Simulation summary

According to GFN1-xTB (tight binding), GaAlP2 [P3m1] has a V/N of 21.9 A^3/atom.
According to B3LYP, BaSi6N8O [Imm2] (-3.6% isotropic strain within the (001) plane) has a calculated lowest direct band-gap energy E_dir of 6.339 eV.
According to PET-OMat-S (machine-learned potential), Y2GaSi2 [P4/mbm] has a softest optical mode frequency at q = 0 (negative if unstable) of 69.48 cm^-1.
At the r2SCAN+SOC level, NbCrN [P4/nmm] (-1% axial strain in the [001] direction) shows a DOS near E_F (about ±0.2 eV) of 0.366 states/eV per atom, an energy difference ΔE with respect to the unstrained lattice of 1.633 meV per atom and a stress along the uniaxial loading direction (positive for tension) of -4.838 GPa.
According to HISS, Cs2Cd2SnTe4 [C2/m] (-3% axial strain in the [100] direction) has a calculated band gap of 1.86 eV.
At the PET-OMat-S (machine-learned potential) level, InGa5P3Bi3 [P3m1] shows a bulk modulus of 44 GPa.
At the GGA-PBEsol level, ordered Cd0.5Mg0.5Se0.25Te0.75 [P3m1] (applied [1-100]–[11-20] shear of +3%) shows an energy difference ΔE with respect to the unstrained lattice of 1.141 meV per atom and a shear stress τ of 0.381 GPa.
At the GGA-PBEsol level, AlB4N5 [I-4m2] (7.5 GPa) shows a calculated band gap of 3.09 eV.
At the MS-B86bl level, WMoRu [P4/nmm] (lattice fixed to that of NbMoRu) shows a DOS near E_F (about ±0.2 eV) of 0.695 states/eV per atom.
According to r2SCAN meta-GGA, In4NPSbAs [I-4] (remark: without LO-TO splitting) has a highest Γ-point phonon frequency of 479 cm^-1.
At the rev-vdW-DF2 level, HfSnSe2Te2 [P-3m1] (remark: without LO-TO splitting) shows a highest Γ-point phonon frequency of 232 cm^-1.
According to PET-MAD-S 1.6 (machine-learned potential), ordered CdSiAs0.5P1.5 [C2] (remark: without LO-TO splitting) has a highest Γ-point phonon frequency of 467 cm^-1.
At the DFT-LDA level, PdNiIn2 [Fm-3m] shows a softest optical mode frequency at q = 0 (negative if unstable) of 101.7 cm^-1.
According to GGA-PBEsol, Rb2HgSnTe4 [I-42m] has a V/N of 44.6 A^3/atom.
At the mBEEF level, half-Heusler TiIrAs [F-43m] shows a V/N of 16.7 A^3/atom.
At the GGA-PBEsol level, Re2FeSn3 [Cmmm] shows a magnetic moment per atom of 0.39 Bohr magnetons per atom.
According to r2SCAN meta-GGA, TaIrSi [F-43m] (-3% axial strain in the [111] direction) has a softest optical mode frequency at q = 0 (negative if unstable) of 201.8 cm^-1.
According to AFQMC, In2BiSbS2 [Cm] has an E_coh per atom of 3.202 eV/atom.
At the PET-MAD-S 1.6 (machine-learned potential) level, NbAl2 [P2/m] shows a V/N of 16.5 A^3/atom.
According to GGA-PBEsol, PbGe3 [I-42d] (lattice fixed to that of SnGe3) has a DOS near E_F (about ±0.2 eV) of 0.065 states/eV per atom.
According to r2SCAN meta-GGA, Si13C [I-4m2] (lattice fixed to that of Ge13C) has an average nearest-neighbor distance ⟨d_NN⟩ of 2.381 Å and a ⟨d_NN⟩ (Si site, 4-fold coordination) of 2.409 Å.
At the GGA-PBEsol level, GaAlPSb [P2221] shows a formation energy of -0.23 eV/atom.
According to DFT-LDA, dolomite CaMgC2O6 [R-3] (+0.5% axial strain in the [0001] direction) has an energy difference ΔE with respect to the unstrained lattice of 0.069 meV per atom and a stress along the uniaxial loading direction (positive for tension) of 0.427 GPa.
At the GFN1-xTB (tight binding) level, AgCu2Br4 [I-4] (on the lattice of AgCu2I4) shows a softest optical mode frequency at q = 0 (negative if unstable) of 43.76 cm^-1.
At the HISS level, CaV2PdO8 [P-3] (lattice fixed to that of BaV2PdO8) shows a calculated lowest direct band-gap energy E_dir of 4.167 eV.
At the mBEEF level, Ag3Cd2BiO6 [C2/m] (-1% isotropic strain within the (010) plane) shows a V/N of 16.0 A^3/atom.
According to GGA-PBEsol, ordered In0.25Ga0.75P0.75As0.25 [P3m1] has a softest optical mode frequency at q = 0 (negative if unstable) of 49.26 cm^-1, an isotropic average of the lattice thermal conductivity tensor at room temperature of 31.41 W/(m·K), a κ_L (⊥ c, 300 K) of 34.43 W/(m·K) and an average lattice thermal conductivity of the isotopically pure crystal at room temperature of 32.20 W/(m·K).
According to HSE06 hybrid DFT, L12 AgCu3 (lattice fixed to that of PdCu3) has a calculated band gap of 0.00 eV.
According to GGA-PBEsol, Ti2TaRe3 [P3m1] has a bulk modulus of 263 GPa.
At the PET-MAD-S 1.6 (machine-learned potential) level, ordered Cs0.5Rb0.5NaS [P4mm] shows a bulk modulus of 23 GPa.
According to MACE-MPA-0 (machine-learned potential), LiScAgGa [I-4m2] has a V/N of 16.8 A^3/atom.
At the HSE06 hybrid DFT level, Hf3C2O [P-3m1] shows a softest optical mode frequency at q = 0 (negative if unstable) of 95.37 cm^-1.